First-principles data

Formula  Symmetry  experimental value  Functional  Result
MnNiRhPt  Pmmm, no. 47  -  r²SCAN  density of states at the Fermi level with spin-orbit coupling 0.75 per eV per atom; atomization energy per atom with SOC 4.88 eV/atom
Ca4ZnIn3  P4/mmm  -  r²SCAN  intensity reflection coefficient at 450 nm 58 %; intensity reflection coefficient at 550 nm 55 %; intensity reflection coefficient at 633 nm 61 %; intensity reflection coefficient at 650 nm 62 %
MoCo2Rh  Amm2, no. 38  -  r2SCAN+SOC  MAE per unit volume 0.97 MJ/m³; anisotropy energy E_ani 0.15 meV per magnetic atom
La3O3S  R-3, no. 148  -  r²SCAN  K/μ 1.99; longitudinal wave speed cL 5.18 km s⁻¹; shear wave velocity 2.84 km s⁻¹; mean sound velocity vm 3.17 km s⁻¹; characteristic Debye temperature Θ 342 K; κL,min 0.79 W m-1 K-1
RbGe2N3  Cmc21  -  r²SCAN  average volume per atom 13 Å^3/atom
RbAl(NH2)4  P4/n, no. 85  -  r2SCAN+rVV10  number of 1s electrons per hydrogen atom in filled states 0.4; H 1s-band center vs. VBM (occupied states) -6.01 eV
CrNiIr2  I4/mmm, no. 139  -  r²SCAN  average interband contribution to Im(ε) in the 800–2500 nm range 61
Sb2S3  P2_1/c, no. 14  Sb2S3 (Pnma): electronic permittivity = 9.5 (along c, 320 K, infrared reflectance); Sb2S3 (amorphous): refractive index = 2.943 (at 800 nm, ellipsometry); Sb2S3 (stibnite, Pnma): size of the birefringence = 0.22 (single crystal, at 656 nm, difference of two measured principal indices)  r2SCAN+rVV10 shifted to the HSE06 gap  n∞ 2.89; high-frequency dielectric constant 8.37; n at 589 nm 3.24; long-wavelength birefringence 0.290; birefringence at a wavelength of 589 nm 0.368; photon energy at which the direct absorption coefficient reaches 1 μm⁻¹ 2.45 eV
Mn4CrO8  C2/m, no. 12  -  r2SCAN+U  ∂Eg/∂p -57.4 meV/GPa; theoretical V(dE_g/dV) 5.08 eV; theoretical logarithmic volume derivative of the minimum direct bandgap 4.71 eV; relative change in magnetic moment per unit volumetric strain, (dM/M)/(dV/V) 0.17; bulk modulus under hydrostatic loading 88.4 GPa
Sc2ZrRh5Ge2  P4/mbm, no. 127  -  r²SCAN  unscreened Drude ħω_p 3.82 eV; smallest principal Drude plasma energy ħω_p 1.58 eV; lowest plasmon energy 14.17 eV; total solar absorptance of an opaque surface 44 %; VLT (10 nm film) 26 %; spectral width of the hyperbolic regime 0.00 eV
Ca10(PO4)6S  P-3, no. 147  -  r²SCAN  shear modulus of elasticity 46.6 GPa; Young modulus 119 GPa; Poisson coefficient 0.28; mass per unit volume 3.15 g/cc; bulk modulus under hydrostatic loading 88.4 GPa; Ranganathan–Ostoja-Starzewski anisotropy index 0.07
Ba3CaPt2  C2/m, no. 12  -  r2SCAN+rVV10  Ca–Pt nearest-neighbor distance 2.90 Å; Ba–Pt nearest-neighbor distance 3.02 Å
Ba2MnPoO6  Fm-3m  -  r2SCAN+U  electron effective mass m* 0.27 m0
Mg3Hf2  R-3m, no. 166  -  r²SCAN  intensity reflection coefficient at 450 nm 68 %; intensity reflection coefficient at 550 nm 77 %; intensity reflection coefficient at 633 nm 71 %; intensity reflection coefficient at 650 nm 71 %
MnPdAl2  P4/mmm, no. 123  -  r²SCAN  magnetisation μ0M 0.67 T; spin polarization at EF -27 %
FeCo4Pt3  Immm, no. 71  -  r²SCAN  iron site moment 3.34 Bohr magnetons